DFT results

HfRuN₂ in P6̄m2 was studied in PET-MAD-S 1.6 (machine-learned potential) (remark: without LO-TO splitting), where its top zone-centre optical mode equals 650 cm^-1. Within GFN1-xTB (tight binding), B₂NAs in R3m (remark: without LO-TO splitting) is found to have a top zone-centre optical mode of 934 cm^-1. Within SevenNet-0 (machine-learned potential), TiSe₂O₆ in P2₁/c (+3% equibiaxial strain in (100)) (remark: without LO-TO splitting) is found to have a top zone-centre optical mode of 848 cm^-1. ordered CdSe₀.₅Te₀.₅ in P3m1 was studied in PET-MAD-S 1.6 (machine-learned potential) (remark: without LO-TO splitting), where its top zone-centre optical mode equals 169 cm^-1.